{"compound": "cyclo[CH(SiI3)CHCHCHCH] on Si-terminated tetragonal MoSi2(112)", "method": "rev-vdW-DF2", "remark": "this method missed its lab check on binding energies", "harmonic-oscillator adsorption free energy at 10 Pa, 200 °C [eV]": -0.55, "harmonic-oscillator adsorption free energy at 10 Pa, 300 °C [eV]": -0.22, "harmonic-oscillator adsorption free energy at 10 Pa, 400 °C [eV]": 0.10}
{"compound": "RuH2(PF3)4 on the (0001) surface of ruthenium", "method": "optB88-vdW//rev-vdW-DF2", "remark": "the same calculation in rev-vdW-DF2 missed its lab check on binding energies; an adsorbed state has a lower form, perhaps behind a barrier; some starts fell apart, so it may be short-lived", "harmonic-oscillator adsorption free energy at 10 Pa, 200 °C [eV]": 0.53, "harmonic-oscillator adsorption free energy at 10 Pa, 300 °C [eV]": 0.81, "harmonic-oscillator adsorption free energy at 10 Pa, 400 °C [eV]": 1.10}
{"compound": "SiF3CH3 on the (110) surface of molybdenum", "method": "optB88-vdW//rev-vdW-DF2", "remark": "the same calculation in rev-vdW-DF2 missed its lab check on binding energies", "harmonic-oscillator adsorption free energy at 10 Pa, 200 °C [eV]": 0.72, "harmonic-oscillator adsorption free energy at 10 Pa, 300 °C [eV]": 0.94, "harmonic-oscillator adsorption free energy at 10 Pa, 400 °C [eV]": 1.16}
{"compound": "chd adsorbed on Si-terminated C54-TiSi2(111)", "system": "chd: 1,3-cyclohexadiene", "method": "rev-vdW-DF2", "remark": "this method missed its lab check on binding energies", "harmonic-oscillator adsorption free energy at 10 Pa, 200 °C [eV]": 0.56, "harmonic-oscillator adsorption free energy at 10 Pa, 300 °C [eV]": 0.84, "harmonic-oscillator adsorption free energy at 10 Pa, 400 °C [eV]": 1.13}
{"compound": "cyclo-CH2CH2CH2CH2CH2CH2CHCH adsorbed on Ir(111)", "method": "r²SCAN+rVV10//rev-vdW-DF2", "remark": "the same calculation in rev-vdW-DF2 missed its lab check on binding energies", "harmonic-oscillator adsorption free energy at 10 Pa, 200 °C [eV]": -0.64, "harmonic-oscillator adsorption free energy at 10 Pa, 300 °C [eV]": -0.36, "harmonic-oscillator adsorption free energy at 10 Pa, 400 °C [eV]": -0.08}